{"formula": "Mg2MnI6", "sg": "P-31m", "case": "sheet, 1L", "xc": "SCAN+rVV10", "electron affinity [eV]": 3.45}
{"formula": "In4Al2P3As3", "sg": "P3m1", "case": "Pb substituting for Al (site 1 of 2), 1 in 8", "xc": "r2SCAN+rVV10", "remark": "doubtful: the moment doesn't fit the electron count, so bands are partly filled on this k-mesh", "total spin magnetic moment of the cell [μ_B]": 0.713, "highest spin magnetic moment among all atomic sites [μ_B]": 0.084}
{"formula": "Ba6Zn6Ge3SnSi2", "sg": "P-62m", "xc": "PET-MAD-S 1.6 (machine-learned potential)", "G_VRH [GPa]": 31.95, "Young's modulus (Voigt–Reuss–Hill average) [GPa]": 77.86, "maximum zone-centre vibrational frequency of the computational cell [cm-1]": 278.3, "energy of mixing ΔE_mix (reference states: Ba2Zn2GeSn and Ba2Zn2GeSi, both in space group P-6m2) [meV atom⁻¹]": -0.528, "Hill-averaged Poisson ratio": 0.218, "speed of sound (longitudinal, polycrystalline) [km s⁻¹]": 4.079}
{"formula": "Rb2PdSe2", "sg": "Immm", "case": "Va(Rb)^0 defect, 35 atoms per supercell, pure elements as reference", "xc": "SevenNet-l3i5+D3(BJ) (machine-learned potential)", "E_form [eV]": 2.19}
{"formula": "ordered PbSe0.25Te0.75", "sg": "Pm", "case": "Sn(Pb) defect (site 3 of 4), on 1 of 16 sublattice sites", "xc": "MS0", "calculated maximum gap around the Fermi energy [eV]": 0.320, "calculated gap between the highest occupied and lowest unoccupied levels [eV]": 0.320}
{"formula": "BaCoSe2O8", "sg": "R-3", "case": "F(i)^0 defect, simulation box of 36 atoms", "xc": "DFT (r2SCAN)", "total spin magnetic moment of the cell [μ_B]": 10, "highest spin magnetic moment among all atomic sites [μ_B]": 2.895}
{"formula": "CaMg6Y2(11-20)", "sg": "P6/mmm", "case": "13.5 Å thick", "xc": "MACE-MPA-0 (machine-learned potential)", "specific surface energy [J/m^2]": 0.77}
{"formula": "CaAg4P2(001)", "sg": "P42/mnm", "case": "6.1 Å thick", "xc": "DFT (r2SCAN)", "E_vac − EF [eV]": 4.59}
{"formula": "Hf2ZrSn2Se10", "sg": "P-3m1", "case": "Zr(Sn)^0 defect, 45 atoms per supercell, pure elements as reference", "xc": "rVV10", "E_form [eV]": -2.43}
{"formula": "La3GaO", "sg": "P4/mmm", "xc": "DFT (PBEsol)", "density of electronic states g(E) within roughly 0.2 eV on either side of the Fermi level [states/eV per atom]": 0.880, "G_VRH [GPa]": 21.71, "Young's modulus (Voigt–Reuss–Hill average) [GPa]": 58.05, "elastic stiffness constant C11 [GPa]": 83.53, "elastic stiffness constant C12 [GPa]": 66.22, "elastic stiffness constant C13 [GPa]": 51.52}
{"formula": "Hf2S3Te", "sg": "C2/m", "case": "sheet, 1 layer", "xc": "rev-vdW-DF2", "remark": "doubtful", "VBM depth below vacuum [eV]": 5.32}
{"formula": "Ba2SrReO6(010)", "sg": "C2/m", "case": "8.9 Å thick", "xc": "HSE03", "remark": "doubtful: it includes the strain energy of another functional's geometry", "specific surface energy [J/m^2]": 0.82}